Simulation summary

Calculations on the reaction BCl3 → BCl2* + Cl* (dissociative adsorption) on bare siloxane-terminated α-quartz SiO2(0001) (1.44 nm² cell) with transition-state theory on HSE06-D3(BJ)//r2SCAN+rVV10 (remark: r2SCAN+rVV10 missed its lab check on barriers; may be largely strain) yield a log10(k/s⁻¹) from the adsorbed state at 300 °C of -19.2 and a log10(k/s⁻¹) from the adsorbed state at 400 °C of -14.7.
With HSE06 on r2SCAN geometries, we obtain for an O atom (bonded to 2 Ga and 1 Zn at 1.82 to 2.01 Å) in low-density non-crystalline InGaZnO4 (mass density 5.53 g/cm³) (defect-free, quenched sample 7) (remark: such values missed their lab check; a learned potential made the glass) a C_Q(¹⁷O) of 5.94 MHz.
With r²SCAN, we obtain for substitutional Os on the Ru site at the maximum of the generalized stacking fault energy (GSFE) curve for 1/3[-12-10] slip on the (10-10) plane in ruthenium metal [P63/mmc] (remark: not checked against measurements) an E_seg at the site nearest the fault plane, negative for binding of 0.071 eV and a segregation energy at the lowest-energy site near the fault (negative = bound) of -0.010 eV.
With r2SCAN+rVV10, we obtain for the band of the bend of OH bonded to two Hf (the higher in wavenumber of 2 such; 2 modes per cell) at the reacting site before the step O-H* + MoO2Cl2 → O-MoO2Cl* + HCl on hydroxylated m-HfO2(-111) surface (OH coverage: 2.3 nm⁻² terminal, 2.3 nm⁻² bridging) (1.3 nm² cell) (remark: such values missed their lab check in r2SCAN+rVV10) a min. harmonic freq. in the band of 1081 cm-1 and a harmonic wavenumber of the highest mode in the band of 1089 cm-1.
With ωB97M-V//ωB97X-D3(BJ), we obtain for the gas-phase dissociative ionization e⁻ + iPr-fmd → (CH3)2CHNCHN⁺ (rearranged) + iPr + 2 e⁻ (parent molecule: the neutral radical of the N,N'-diisopropylformamidinato ligand) (remark: not checked against measurements) a 0 K thermochemical threshold energy of 9.54 eV.
Calculations on wurtzite GaN doped with 41.7% Sc on the cation sites, with the dopants aligned in continuous columns along the c axis (stress-free, Ga28Sc20N48 cell, single domain) with DFT-LDA (remark: not checked against measurements) yield an elastic stiffness constant C11 of 280 GPa, an elastic stiffness constant C12 of 153 GPa, an elastic stiffness constant C13 of 132 GPa, an elastic stiffness constant C33 of 213 GPa and an elastic stiffness constant C44 of 77 GPa.
With r2SCAN ΔSCF on r2SCAN+rVV10 geometries, we obtain for a C atom (bonded to 3 H, and to Rh of the surface) of intact adsorbed AlMe2Cl on bare Rh(111) (coverage 1.01 per nm²) (remark: its lab check passed, but had no case like this; partly dissociated, with a bond stretched by over 18%; at best metastable, as a reacted form is lower) a C 1s core-level binding energy relative to EF (calibrated against one experimental peak) of 283.56 eV.